splitting of BH2OC(CH3)(CHC(CH3)(O))* on Ru(10-15) into co-product adsorbates acetylacetonate (acac*) and BH2*, acac: acetylacetonate / optB88-vdW//rev-vdW-DF2 (remark: not checked against measurements) / surface reaction energy ΔE, each adsorbate in its own cell: -0.23 eV
transition state of the gas-phase reaction Hf(CH3O)3Cp + B(OH)(OSiH3)2 → Hf(OB(OSiH3)2)(CH3O)2Cp + CH3OH, singlet path; second reactant: a molecular model of boron's hydroxyl; surface modeled: silica / ωB97X-D3(BJ) / length of the developing hydrogen–oxygen bond: 1.22 Å / Mayer bond order of the incipient H···O bond: 0.48